Relaxed structures from a DFT study of Si on Al's site at the perfect basal screw dislocation in AlN (P63mc)

They can include metastable forms and reference structures, such as a clean host or a free molecule. Learned potentials proposed many of the starting structures, and made any amorphous part.

The defect in the dipole's cell (Al287N288Si, charge +1), relaxed in r2SCAN:
576
Lattice="16.2484 -14.9327 1.5532 16.1962 14.9327 -1.5536 0 0 12.4276" pbc="T T T"
N 22.73 7.17 -0.655
Al 10.133 7.735 -0.599
Al 20.936 7.769 -0.48
N 20.939 9.666 -0.458
Al 11.919 10.214 -0.459
N 20.936 4.703 -0.374
Al 11.946 5.277 -0.385
N 11.932 7.177 -0.439
N 17.33 7.18 -0.368
Al 15.537 7.764 -0.362
N 15.535 9.66 -0.364
Al 17.332 10.251 -0.359
N 15.541 4.691 -0.28
Al 17.333 5.284 -0.293
N 17.319 12.148 -0.29
Al 15.531 12.738 -0.267
N 11.928 2.195 -0.163
Al 20.908 2.808 -0.227
N 17.321 2.198 -0.12
Al 15.531 2.792 -0.131
N 15.56 -0.295 0.12
Al 17.344 0.3 0.096
N 20.949 -0.306 0.183
Al 11.959 0.291 0.16
Al 22.701 0.33 0.248
N 3.771 2.201 0.182
Al 29.058 2.789 0.179
N 17.354 -2.783 0.292
Al 15.559 -2.193 0.267
N 25.419 2.135 0.343
N 11.963 -2.795 0.359
Al 20.95 -2.202 0.384
N 10.2 -0.304 0.352
Al 10.177 -2.19 0.503
Al 7.44 2.79 0.517
N 10.163 -5.268 0.625
Al 22.755 -4.68 0.628
N 22.753 -2.777 0.596
N 7.437 4.689 0.581
Al 25.448 5.279 0.607
N 26.386 -5.297 0.933
Al 6.537 -4.67 0.931
N 9.213 7.171 0.942
Al 23.644 7.769 0.873
N 6.522 -2.771 0.96
Al 23.666 2.783 1.038
N 23.668 4.676 0.971
Al 9.223 5.267 0.956
Si 26.398 -2.194 1.063
N 20.026 7.185 1.09
Al 12.839 7.762 1.12
N 12.833 9.668 1.099
Al 20.029 10.253 1.112
N 28.074 -2.779 1.175
Al 4.732 -2.198 1.171
N 26.423 -0.43 1.18
N 9.177 2.193 1.236
N 12.85 4.69 1.196
Al 20.026 5.292 1.179
N 14.632 7.18 1.192
Al 18.232 7.77 1.176
N 18.232 9.665 1.186
Al 14.635 10.243 1.188
Al 6.48 0.326 1.304
N 18.235 4.695 1.268
Al 14.642 5.28 1.258
N 14.614 12.141 1.261
Al 18.226 12.738 1.271
N 4.718 -0.301 1.373
N 31.775 -0.3 1.433
Al 28.189 0.276 1.39
N 14.629 2.197 1.439
N 20.002 2.197 1.369
Al 12.841 2.793 1.378
Al 18.219 2.797 1.409
Al 1.12 0.3 1.459
N 14.646 -12.743 1.669
Al 18.239 -12.135 1.697
N 12.875 -0.299 1.729
N 18.253 -0.297 1.675
Al 14.653 0.296 1.655
Al 20.031 0.308 1.687
N 28.136 2.164 1.717
N 18.253 -10.237 1.841
N 14.661 -2.787 1.837
Al 18.255 -2.196 1.837
Al 4.68 2.807 1.778
N 12.868 -10.253 1.92
Al 14.661 -9.652 1.853
Al 20.044 -9.642 1.929
N 14.654 -7.758 1.917
Al 18.25 -7.163 1.932
N 18.258 -5.268 1.922
Al 14.658 -4.681 1.918
N 20.052 -2.787 1.939
Al 12.868 -2.195 1.884
Al 9.222 0.276 1.898
N 6.435 2.18 1.937
Al 26.374 2.802 1.894
N 20.047 -7.746 2.018
Al 12.861 -7.164 1.988
N 12.865 -5.274 2
Al 20.051 -4.684 1.997
N 23.739 -0.296 1.958
N 9.238 -2.774 2.102
Al 23.667 -2.183 2.148
N 26.378 4.68 2.113
Al 6.502 5.269 2.125
N 9.242 -7.759 2.172
Al 23.667 -7.177 2.237
N 23.682 -5.263 2.205
Al 9.249 -4.674 2.194
N 7.455 -5.263 2.459
Al 25.474 -4.714 2.459
N 25.514 -2.768 2.467
Al 7.455 -2.186 2.502
Al 22.731 5.272 2.535
N 22.73 7.17 2.45
Al 10.13 7.757 2.51
N 10.157 4.687 2.555
Al 20.936 7.769 2.626
N 20.939 9.666 2.648
N 3.82 -2.784 2.724
N 7.501 -0.291 2.711
N 22.662 2.171 2.719
N 20.935 4.703 2.732
Al 11.944 5.282 2.721
N 11.928 7.184 2.666
N 17.33 7.181 2.738
Al 15.536 7.765 2.745
N 15.533 9.662 2.741
Al 11.935 10.233 2.657
Al 17.33 10.251 2.748
Al 29.083 -2.197 2.789
Al 25.43 0.28 2.778
Al 10.153 2.798 2.778
N 15.542 4.69 2.826
Al 17.333 5.285 2.813
N 17.319 12.148 2.814
Al 15.529 12.735 2.839
N 29.089 -0.313 2.927
N 11.928 2.194 2.944
Al 20.905 2.807 2.88
N 2.023 -0.296 2.986
Al 3.806 0.31 2.975
Al 30.875 0.293 3.004
N 17.321 2.198 2.986
Al 15.531 2.791 2.975
N 17.338 -12.736 3.226
Al 15.552 -12.141 3.239
N 15.561 -0.295 3.227
Al 17.344 0.3 3.202
N 20.95 -0.309 3.289
Al 11.959 0.291 3.267
N 3.771 2.201 3.289
Al 29.058 2.79 3.286
N 15.56 -10.246 3.39
Al 17.352 -9.648 3.402
N 17.355 -2.784 3.398
Al 15.56 -2.193 3.374
Al 22.702 0.326 3.362
N 25.401 2.177 3.429
N 20.954 -10.226 3.482
Al 11.968 -9.645 3.498
N 11.953 -7.754 3.55
N 17.35 -7.753 3.477
Al 15.556 -7.165 3.47
N 15.56 -5.27 3.472
Al 17.353 -4.68 3.467
N 11.963 -2.795 3.466
Al 20.962 -2.205 3.492
N 10.2 -0.305 3.459
Al 20.956 -7.168 3.589
N 20.968 -5.267 3.567
Al 11.96 -4.686 3.561
Al 10.177 -2.19 3.61
Al 7.441 2.79 3.624
Al 10.158 -7.163 3.709
N 10.163 -5.268 3.732
Al 22.759 -4.682 3.737
N 22.774 -2.778 3.696
N 7.439 4.689 3.689
Al 25.447 5.278 3.714
N 22.751 -7.76 3.764
N 26.38 -5.264 4.033
Al 6.536 -4.669 4.038
N 9.214 7.175 4.047
Al 23.644 7.768 3.979
N 6.522 -2.771 4.067
Al 23.66 2.792 4.143
N 23.664 4.683 4.079
Al 9.224 5.271 4.061
Al 26.415 -2.192 4.17
N 20.026 7.185 4.196
Al 12.84 7.76 4.229
N 12.839 9.655 4.213
Al 20.028 10.253 4.219
N 28.183 -2.805 4.299
Al 4.731 -2.198 4.278
N 26.422 -0.316 4.297
N 9.177 2.191 4.343
N 12.849 4.691 4.301
Al 20.025 5.293 4.286
N 14.634 7.177 4.299
Al 18.231 7.77 4.283
N 18.231 9.665 4.292
Al 14.636 10.244 4.298
Al 6.48 0.326 4.411
N 18.235 4.695 4.374
Al 14.642 5.279 4.364
N 14.631 12.14 4.377
Al 18.226 12.738 4.378
N 4.718 -0.301 4.479
N 31.775 -0.301 4.538
Al 28.182 0.291 4.502
N 14.629 2.197 4.546
N 20 2.197 4.475
Al 12.841 2.793 4.484
Al 18.218 2.797 4.516
Al 1.119 0.299 4.565
N 14.645 -12.743 4.774
Al 18.239 -12.135 4.804
N 12.875 -0.299 4.836
N 18.253 -0.298 4.781
Al 14.653 0.296 4.762
Al 20.031 0.307 4.793
N 28.145 2.185 4.824
N 18.253 -10.237 4.948
N 14.661 -2.786 4.943
Al 18.257 -2.196 4.943
Al 4.68 2.807 4.885
N 12.869 -10.251 5.022
Al 14.662 -9.651 4.959
Al 20.045 -9.642 5.036
N 14.655 -7.757 5.023
Al 18.251 -7.163 5.039
N 18.258 -5.267 5.029
Al 14.659 -4.681 5.024
N 20.055 -2.787 5.044
Al 12.868 -2.195 4.991
Al 9.222 0.275 5.005
N 6.435 2.18 5.044
Al 26.374 2.8 4.998
N 20.047 -7.747 5.125
Al 12.862 -7.164 5.096
N 12.866 -5.273 5.107
Al 20.052 -4.684 5.104
N 23.73 -0.295 5.06
N 9.237 -2.775 5.209
N 26.377 4.681 5.219
Al 6.502 5.269 5.232
N 9.242 -7.759 5.278
Al 23.666 -7.175 5.345
N 23.676 -5.269 5.313
Al 9.248 -4.674 5.301
Al 23.676 -2.188 5.278
N 7.455 -5.264 5.566
Al 25.466 -4.689 5.579
Al 7.454 -2.186 5.609
Al 22.728 5.275 5.643
N 22.729 7.172 5.558
Al 10.133 7.759 5.617
N 25.46 -2.784 5.655
N 10.156 4.687 5.661
Al 20.935 7.77 5.733
N 3.819 -2.784 5.831
N 7.501 -0.291 5.818
N 22.66 2.174 5.825
N 20.933 4.704 5.839
Al 11.944 5.28 5.828
N 11.929 7.179 5.774
N 17.331 7.18 5.845
N 15.536 9.66 5.849
N 20.938 9.667 5.755
Al 11.936 10.235 5.761
Al 29.092 -2.202 5.888
Al 25.444 0.276 5.873
Al 10.152 2.798 5.885
N 15.542 4.689 5.933
Al 17.333 5.284 5.92
Al 15.537 7.764 5.852
Al 17.331 10.252 5.855
N 17.324 12.148 5.924
Al 15.535 12.735 5.947
N 29.093 -0.308 6.035
Al 20.903 2.808 5.987
N 2.022 -0.297 6.093
Al 3.805 0.31 6.081
Al 30.874 0.293 6.112
N 11.928 2.194 6.051
N 17.32 2.197 6.093
Al 15.531 2.791 6.082
N 17.337 -12.736 6.333
Al 15.551 -12.141 6.346
N 15.56 -0.296 6.334
Al 17.344 0.299 6.309
N 20.947 -0.305 6.397
Al 11.959 0.291 6.373
N 3.771 2.201 6.396
Al 29.06 2.793 6.394
N 15.56 -10.245 6.497
Al 17.352 -9.647 6.509
N 17.356 -2.783 6.504
Al 15.56 -2.194 6.48
Al 22.702 0.327 6.464
N 25.4 2.181 6.537
N 20.954 -10.227 6.589
Al 11.968 -9.648 6.604
N 17.351 -7.752 6.584
Al 15.556 -7.164 6.577
N 15.56 -5.27 6.579
Al 17.354 -4.68 6.574
N 11.963 -2.795 6.572
Al 20.955 -2.202 6.602
N 10.2 -0.305 6.566
N 11.954 -7.755 6.656
Al 20.956 -7.168 6.696
N 20.965 -5.268 6.675
Al 11.96 -4.686 6.668
Al 10.177 -2.191 6.717
Al 7.441 2.79 6.731
Al 10.158 -7.164 6.816
N 10.163 -5.268 6.839
Al 22.755 -4.679 6.842
N 22.75 -2.777 6.816
N 7.439 4.689 6.796
Al 25.447 5.277 6.82
N 22.751 -7.761 6.873
N 26.384 -5.27 7.148
Al 6.536 -4.67 7.145
Al 23.644 7.768 7.086
N 6.521 -2.771 7.174
Al 23.662 2.793 7.243
N 23.663 4.685 7.185
Al 9.225 5.271 7.167
N 9.215 7.176 7.155
Al 26.399 -2.201 7.273
N 20.026 7.186 7.304
Al 12.841 7.758 7.334
N 12.842 9.653 7.321
Al 20.028 10.253 7.327
N 28.182 -2.804 7.408
Al 4.73 -2.198 7.385
N 26.422 -0.317 7.413
N 9.177 2.191 7.45
N 12.85 4.69 7.408
Al 20.024 5.293 7.392
N 14.635 7.176 7.406
Al 18.231 7.77 7.39
N 18.231 9.665 7.401
Al 14.637 10.244 7.403
Al 6.479 0.325 7.518
N 18.234 4.696 7.481
Al 14.643 5.278 7.471
N 14.632 12.14 7.485
Al 18.225 12.737 7.487
N 4.717 -0.301 7.587
N 31.777 -0.3 7.647
Al 28.182 0.287 7.606
N 19.999 2.198 7.583
Al 12.841 2.793 7.59
Al 18.217 2.797 7.623
Al 1.12 0.299 7.672
N 14.629 2.197 7.653
N 14.648 -12.741 7.882
Al 18.239 -12.135 7.911
N 12.875 -0.3 7.943
N 18.251 -0.297 7.889
Al 14.653 0.296 7.869
Al 20.029 0.309 7.9
N 28.146 2.185 7.932
Al 4.68 2.807 7.992
N 12.87 -10.247 8.13
N 18.253 -10.237 8.055
Al 14.663 -9.651 8.067
Al 20.044 -9.641 8.142
N 14.655 -7.756 8.13
Al 18.25 -7.163 8.146
N 18.257 -5.268 8.137
Al 14.658 -4.682 8.131
N 14.661 -2.787 8.05
Al 12.868 -2.196 8.098
Al 18.254 -2.195 8.051
Al 9.221 0.275 8.111
Al 26.374 2.798 8.103
N 20.047 -7.747 8.233
Al 12.862 -7.165 8.202
N 12.865 -5.274 8.214
Al 20.051 -4.683 8.211
N 20.049 -2.786 8.155
N 23.729 -0.299 8.168
N 6.434 2.179 8.151
N 9.238 -2.775 8.316
N 26.376 4.68 8.327
Al 6.503 5.271 8.339
N 9.242 -7.759 8.385
Al 23.668 -7.172 8.45
N 23.678 -5.266 8.421
Al 9.248 -4.675 8.408
Al 23.676 -2.191 8.383
N 7.455 -5.263 8.673
Al 25.47 -4.687 8.688
Al 7.454 -2.186 8.716
Al 22.728 5.276 8.749
N 22.729 7.173 8.665
Al 10.133 7.758 8.723
N 25.463 -2.781 8.799
N 10.157 4.686 8.767
Al 20.935 7.77 8.84
N 3.819 -2.784 8.939
N 7.5 -0.291 8.925
N 22.659 2.174 8.929
N 20.934 4.704 8.946
Al 11.944 5.28 8.935
N 11.93 7.181 8.882
N 20.939 9.667 8.862
Al 11.94 10.234 8.863
Al 29.095 -2.203 8.983
Al 25.445 0.273 8.971
Al 10.153 2.797 8.991
N 15.542 4.69 9.04
Al 17.333 5.284 9.027
N 17.33 7.18 8.953
Al 15.537 7.764 8.959
N 15.533 9.661 8.959
Al 17.331 10.251 8.963
N 17.318 12.148 9.035
N 29.094 -0.309 9.144
Al 20.903 2.809 9.093
Al 15.528 12.734 9.058
N 2.022 -0.297 9.201
Al 3.805 0.31 9.189
Al 30.876 0.293 9.218
N 11.928 2.194 9.158
N 17.321 2.198 9.201
Al 15.531 2.791 9.189
N 17.339 -12.736 9.44
N 15.56 -0.295 9.441
Al 17.344 0.3 9.416
Al 15.553 -12.141 9.453
N 20.947 -0.306 9.504
Al 11.959 0.291 9.48
N 3.771 2.201 9.503
Al 29.061 2.794 9.498
N 15.56 -10.245 9.604
Al 17.352 -9.648 9.616
N 17.353 -2.783 9.612
Al 15.558 -2.193 9.587
Al 22.7 0.328 9.563
N 25.4 2.177 9.649
N 20.954 -10.226 9.696
Al 11.967 -9.648 9.711
N 17.35 -7.753 9.691
Al 15.556 -7.164 9.684
N 15.559 -5.27 9.686
Al 17.352 -4.679 9.681
N 11.963 -2.795 9.68
Al 20.955 -2.202 9.709
N 10.199 -0.305 9.673
N 11.953 -7.755 9.763
Al 20.956 -7.167 9.803
N 20.967 -5.267 9.783
Al 11.96 -4.687 9.775
Al 10.177 -2.191 9.824
Al 7.44 2.79 9.837
Al 10.158 -7.166 9.923
N 10.163 -5.269 9.946
Al 22.758 -4.678 9.948
N 22.757 -2.776 9.931
N 7.438 4.688 9.902
Al 25.448 5.274 9.928
N 22.753 -7.757 9.981
Al 23.645 7.767 10.194
N 26.387 -5.265 10.261
Al 6.536 -4.67 10.252
N 6.522 -2.772 10.281
Al 23.662 2.794 10.345
N 23.662 4.684 10.291
Al 9.223 5.267 10.272
N 9.214 7.172 10.259
Al 26.421 -2.19 10.377
N 20.027 7.185 10.411
Al 12.84 7.758 10.441
N 12.836 9.661 10.432
Al 20.029 10.253 10.433
N 28.188 -2.805 10.511
Al 4.731 -2.199 10.492
N 26.425 -0.315 10.522
N 12.85 4.689 10.515
Al 20.026 5.293 10.5
N 14.633 7.178 10.513
Al 18.232 7.769 10.497
N 18.232 9.665 10.507
Al 14.635 10.242 10.513
Al 6.479 0.325 10.625
N 9.177 2.192 10.557
N 18.235 4.696 10.589
Al 14.642 5.279 10.578
N 14.61 12.14 10.601
Al 18.226 12.738 10.594
N 4.718 -0.301 10.694
Al 28.185 0.292 10.707
N 20.002 2.198 10.691
Al 12.841 2.792 10.697
Al 18.218 2.797 10.731
N 31.774 -0.302 10.756
Al 1.119 0.299 10.78
N 14.629 2.197 10.76
N 14.649 -12.741 10.989
Al 18.239 -12.136 11.018
N 12.874 -0.299 11.05
N 18.252 -0.296 10.996
Al 14.653 0.296 10.976
Al 20.03 0.309 11.007
N 28.149 2.184 11.038
Al 4.68 2.807 11.099
N 12.87 -10.248 11.238
N 18.253 -10.237 11.162
Al 14.662 -9.651 11.174
Al 20.044 -9.641 11.249
N 14.655 -7.757 11.237
N 18.257 -5.268 11.243
Al 14.658 -4.682 11.238
N 14.66 -2.787 11.158
Al 12.867 -2.195 11.205
Al 18.252 -2.195 11.157
Al 9.222 0.275 11.219
Al 26.375 2.787 11.213
N 20.046 -7.747 11.339
Al 12.861 -7.166 11.31
Al 18.25 -7.163 11.253
N 12.865 -5.275 11.322
Al 20.05 -4.683 11.317
N 20.047 -2.786 11.26
N 23.732 -0.307 11.281
N 6.435 2.18 11.258
N 9.238 -2.775 11.423
N 26.373 4.67 11.438
Al 6.503 5.271 11.444
N 9.242 -7.762 11.493
N 23.691 -5.251 11.529
Al 9.249 -4.674 11.515
Al 23.671 -2.186 11.495
Al 23.67 -7.17 11.556
N 7.455 -5.264 11.78
Al 25.485 -4.704 11.807
Al 7.455 -2.186 11.823
N 10.156 4.688 11.875
Al 22.731 5.272 11.857
N 3.82 -2.784 12.046
N 25.536 -2.752 11.983
N 7.501 -0.291 12.032
N 22.669 2.172 12.038
Al 29.079 -2.196 12.077
Al 25.435 0.262 12.064
Al 10.153 2.798 12.098
N 2.022 -0.297 12.308
N 29.089 -0.311 12.252
Al 3.806 0.31 12.295
Al 30.876 0.294 12.325
N 17.338 -12.737 12.547
Al 15.552 -12.141 12.56
N 15.559 -10.246 12.712
Al 17.352 -9.648 12.723
N 20.954 -10.225 12.803
Al 11.965 -9.653 12.82
N 17.35 -7.753 12.798
Al 15.555 -7.165 12.791
N 15.56 -5.271 12.793
Al 17.352 -4.68 12.788
N 11.952 -7.759 12.871
Al 20.955 -7.168 12.909
N 20.967 -5.267 12.888
Al 11.96 -4.686 12.882
Al 10.158 -7.164 13.03
N 22.753 -7.756 13.084
